Computed values

- CuAgSb2Se4 in P-1, no. 2: r²SCAN volume 26.0 Å³/atom
- NbTi4O5 in P4/mmm, no. 123: r²SCAN magnetic moment per atom 0.00 μB/atom
- V6ZnMg8O24 in I-4, no. 82: HSE06 magnetic moment per atom 0.00 μB/atom
- Pt2Te3 in R-3m, no. 166: r2SCAN+D4 enthalpy of formation -0.42 eV atom⁻¹